Formula & System & Theory & Remark & Result \\
\hline
H-decorated O vacancy near the interface of amorphous ZrO2 on amorphous Al2O3 & at a depth of 5.2 Å in amorphous Al2O3 from interface 1 & r2SCAN meta-GGA & one site in one model; a metastable level in HSE06; the glass itself may hold the carrier; includes a wider rearrangement of the stack; the same calculation in HSE06 missed its lab check & (+1/0) charge transition level above the VBM of amorphous ZrO2 3.87 eV \\
an O vacancy with added 2 H near the interface of amorphous ZrO2 on amorphous SiO2 & 0.3 Å into the amorphous ZrO2 from interface 1 & TASK & one site in one model; the same calculation in HSE06 missed its lab check & (+2/0) charge transition level above the VBM of amorphous ZrO2 2.62 eV \\